Formula; Symmetry; System; Method; Remark; Result
cesium tin(IV) chloride; No. 164; neutral point defect Cs(i), 27-atom host supercell, chemical potentials taken from the elemental phases; PET-OMat-S (machine-learned potential); -; formation energy -1.30 eV
yttrium scandate; No. 148; (10-11) facet, 13.6 Å thick; DFT-PBEsol; -; surface energy per unit area 1.72 J/m2
zinc metagermanate ilmenite; -; point defect As(Zn), 1 out of 8; hybrid DFT (HSE06); -; "calculated largest spacing between adjacent energy levels near the Fermi level 3.069 eV; calculated electronic gap between occupied and empty levels 0.000 eV"
Hg3SnSe4; No. 121; -; r2SCAN+D3(BJ)-ATM+SOC; doubtful: it includes the strain energy of another functional's geometry; formation energy per atom -0.21 eV atom⁻¹
PtCoIr2; No. 99; (110) facet, 7.6 Å thick; DFT-PBEsol; doubtful; net spin moment 0.43 Bohr magnetons per atom
MnAg2SiS4; No. 121; -; DFT (r2SCAN); -; "hole effective mass (harmonic mean over directions) 1.029 m_e; Voigt–Reuss–Hill shear modulus 17.30 GPa; polycrystalline Young's modulus (Hill) 47.67 GPa; elastic modulus C11 79.84 GPa; elastic modulus C12 57.97 GPa; elastic modulus C13 55.70 GPa"
VTi2Zr2N5; No. 166; point defect Sn(Zr), 1 out of 8; PBEsol+DMFT; -; "largest screened d-shell local moment in the paramagnetic phase 0.871 μ_B; maximum instantaneous local moment of a d shell 1.981 μ_B"
LaAg2O4; C2/c; neutral Ag-on-La antisite, 28-atom cell, from the pure elements; DFT-PBEsol; -; formation energy 9.11 eV
W7Ni6; R-3m; -; r2SCAN+rVV10; -; formation energy per atom 0.03 eV atom⁻¹
Ca2Ir3ZnGa4; P-4m2; -; DFT (r2SCAN); -; "a 4.096 Å; lattice parameter c 10.82 Å"
B2 PdAl; Pm-3m; Mo substituting for Pd, 1 in 16; DFT (r2SCAN); -; "a 3.055 Å; ⟨dNN⟩ (dopant site, 8-fold coordination) 2.637 Å; volume change per atom 0.327 %"
ordered Cd0.2Zn0.8Se0.4Te0.6; No. 160; -; DFT (LDA); doubtful: it includes the strain energy of another functional's geometry; formation energy per atom -0.45 eV atom⁻¹
InSc2N3; No. 129; (100) facet, 9.6 Å thick; TASK; -; calculated direct band gap 0.384 eV
MgBaS2; No. 62; (100) facet, 3.6 Å thick; DFT-PBEsol; -; valence band maximum below the vacuum level 4.71 eV
In2Al3P3Sb2; R3m; -; PET-OMAD-S (machine-learned potential); -; "elastic modulus C44 24.86 GPa; Hill-averaged Poisson ratio 0.307; hardness (Vickers, empirical estimate) 4.053 GPa; polycrystalline longitudinal sound velocity 4.792 km/s; polycrystalline shear wave velocity 2.527 km/s; θD^el 285.6 K"
GaNiV4C2; No. 187; point defect Sn(Ga), 1 out of 4; DFT-PBEsol; -; substitutional energy 0.70 eV